DFT results

Within LDA on r²SCAN+rVV10 geometries, a free-standing (101)-oriented anatase TiO2 film (I41/amd, 6 cation layers thick) (2×1 cell, bare, doped with 2 Y for Ti and 1 O vacancy per 39 Å² cell, dopants in the second cation layer) (remark: the same calculation in r2SCAN+rVV10 missed its lab check) is found to have a dopant segregation energy E_seg referenced to the film's middle layers (negative when segregation is favoured) of -0.175 eV per Y.